We ran r2SCAN+rVV10 on RbNpS2 [R-3m] and found that its closest Np–S contact distance is 2.84 Å and its closest Rb–S contact distance is 3.33 Å.
We ran DFT (r2SCAN) on AlSrGe3 [I4mm] and found that its closest Al–Ge contact distance is 2.57 Å and its closest Sr–Ge contact distance is 3.38 Å.